Calculated properties

Formula & Space group & Case & experimental value & Method & Result \\
\hline
UPd2Si2 & Fmmm & - & - & DFT (PBEsol) & unit-cell edge length a 5.653 Å; lattice constant b 5.662 Å; lattice parameter c 10.24 Å \\
TaW3S4Se4 & Pm & Sb substituting for W (site 3 of 3), 1 in 6 & - & r2SCAN+D3(BJ) & unit-cell edge length a 5.810 Å; lattice constant b 3.358 Å; lattice parameter c 12.62 Å; average distance from the dopant site to its 6 nearest neighbors 2.614 Å; volumetric strain based on volume per atom 4.171 % \\
CdZn₆S₇ & R3m & B-on-Zn substitution (site 2 of 6), 1 in 18 & - & r2SCAN meta-GGA & unit-cell edge length a 3.841 Å; lattice parameter c 65.80 Å; average distance from the dopant site to its 4 nearest neighbors 1.983 Å; volumetric strain based on volume per atom -1.564 % \\
BaLaAu₂Sn₂ & P3̄m1 & - & - & r2SCAN meta-GGA & unit-cell edge length a 4.828 Å; lattice parameter c 8.587 Å; density 8.693 g cm⁻³; mean NN distance 3.025 Å; shortest interatomic contact 2.789 Å \\
SrHfCu4Al2 & P-6m2 & Co substituting for Cu (7-fold site), 1 in 16 & - & r2SCAN meta-GGA & unit-cell edge length a 4.243 Å; lattice parameter c 9.060 Å; average distance from the dopant site to its 7 nearest neighbors 2.537 Å; volumetric strain based on volume per atom -0.166 % \\
NbPt₅Pd₂ & I4/mmm & Mo-on-Nb substitution, 1 in 5 & - & r2SCAN meta-GGA & unit-cell edge length a 3.967 Å; lattice parameter c 15.63 Å; average distance from the dopant site to its 12 nearest neighbors 2.754 Å; volumetric strain based on volume per atom -0.266 % \\
ScPS₄ (scandium thiophosphate) & - & Sn-on-Sc substitution in a sheet, 1 in 6 & - & HSE06 hybrid DFT & unit-cell edge length a 6.265 Å; lattice constant b 6.569 Å; vertical distance between the top and bottom atoms 4.992 Å; average distance from the dopant site to its 7 nearest neighbors 2.789 Å; areal strain based on area per atom 0.995 % \\
CdHg₂SeTe₂ & Cmc2₁ & - & - & r2SCAN meta-GGA & unit-cell edge length a 13.63 Å; lattice constant b 7.857 Å; lattice parameter c 7.454 Å; density 7.056 g cm⁻³; mean NN distance 2.730 Å; shortest interatomic contact 2.660 Å \\
Ti₈CN₄ & R3̄m & Nb-on-Ti substitution (3-fold site), 1 in 16 & - & DFT (PBEsol) & unit-cell edge length a 5.960 Å; lattice parameter c 14.55 Å; average distance from the dopant site to its 3 nearest neighbors 2.147 Å; volumetric strain based on volume per atom 0.493 % \\
Nb₂CSTe & P3m1 & - & - & r2SCAN+D3(BJ) & unit-cell edge length a 3.332 Å; lattice parameter c 9.131 Å; density 6.763 g cm⁻³; mean NN distance 2.407 Å; average interlayer spacing 9.131 Å \\
TaMoS3Se & Cm & I substituting for S (site 1 of 3), 1 in 18 & - & r2SCAN+D3(BJ) & unit-cell edge length a 12.69 Å; lattice constant b 3.299 Å; lattice parameter c 5.722 Å; average distance from the dopant site to its 3 nearest neighbors 2.761 Å; volumetric strain based on volume per atom 2.893 % \\
La₂Au₄Ga₃Si & C222 & Cd-on-Au substitution (site 1 of 3), 1 in 12 & - & r2SCAN meta-GGA & unit-cell edge length a 6.302 Å; lattice constant b 6.310 Å; lattice parameter c 10.40 Å; average distance from the dopant site to its 4 nearest neighbors 2.714 Å; volumetric strain based on volume per atom 0.507 % \\
HgTe (mercury telluride) & P3₂21 & Na-on-Hg substitution, 1 in 12 & - & r2SCAN meta-GGA & unit-cell edge length a 4.638 Å; average distance from the dopant site to its 2 nearest neighbors 3.007 Å; volumetric strain based on volume per atom -1.827 % \\
Mg₄Sc₃Ag & P4/mmm & - & - & r2SCAN meta-GGA & unit-cell edge length a 3.507 Å; lattice parameter c 14.26 Å \\
MgCu2SiS4 & Pmn21 & Nb substituting for Cu, 1 in 8 & - & HSE06 hybrid DFT & unit-cell edge length a 7.522 Å; lattice constant b 6.509 Å; lattice parameter c 6.311 Å; average distance from the dopant site to its 4 nearest neighbors 2.519 Å; volumetric strain based on volume per atom 1.782 % \\
Hf₂GaAl₃ & R3̄m & Zr-on-Hf substitution, 1 in 8 & - & r2SCAN meta-GGA & unit-cell edge length a 5.256 Å; lattice parameter c 12.74 Å; average distance from the dopant site to its 16 nearest neighbors 3.110 Å; volumetric strain based on volume per atom 0.349 % \\
L12 Fe₃Ga & - & Mg-on-Fe substitution, 1 in 24 & - & DFT (PBEsol) & unit-cell edge length a 3.614 Å; average distance from the dopant site to its 12 nearest neighbors 2.614 Å; volumetric strain based on volume per atom 1.296 % \\
Cu3Au-type VIr₃ & - & As-on-Ir substitution, 8.33% As & - & r2SCAN meta-GGA & unit-cell edge length a 3.821 Å; average distance from the dopant site to its 12 nearest neighbors 2.741 Å; volumetric strain based on volume per atom 0.896 % \\
Cd₅ZnSe₅Te & Pmm2 & - & - & HSE06 hybrid DFT & unit-cell edge length a 4.330 Å; lattice constant b 4.349 Å; lattice parameter c 18.46 Å \\
Fe2CoSn3 & Cmmm & Pd substituting for Co, 1 in 6 & - & r2SCAN meta-GGA & unit-cell edge length a 5.316 Å; lattice constant b 9.233 Å; lattice parameter c 4.517 Å; average distance from the dopant site to its 10 nearest neighbors 2.752 Å; volumetric strain based on volume per atom 1.252 % \\
TiF₂ (titanium difluoride) & Fm3̄m & - & a = 5.155 Å (fluorite, 298 K, X-ray powder diffraction); TiF2 (phase not stated): density = 3.7 g/cm³ & DFT (PBEsol) & unit-cell edge length a 5.097 Å; density 4.306 g cm⁻³; mean NN distance 2.207 Å; avg. distance from F to its 4 NNs 2.207 Å \\
SrPt₃ & R3̄m & - & - & r2SCAN meta-GGA & unit-cell edge length a 5.486 Å; lattice parameter c 26.61 Å \\
MgB4 & Pnma & Fe substituting for B (6-fold site), 1 in 32 & - & r2SCAN meta-GGA & unit-cell edge length a 5.489 Å; lattice constant b 4.402 Å; lattice parameter c 7.524 Å; average distance from the dopant site to its 6 nearest neighbors 1.980 Å; volumetric strain based on volume per atom 2.335 % \\
Y₆As₂PTe₃ & P1̄ & Se-on-Te substitution (site 2 of 2), 1 in 9 & - & r2SCAN meta-GGA & unit-cell edge length a 4.163 Å; lattice constant b 8.508 Å; lattice parameter c 9.478 Å; average distance from the dopant site to its 6 nearest neighbors 3.037 Å; volumetric strain based on volume per atom -1.027 % \\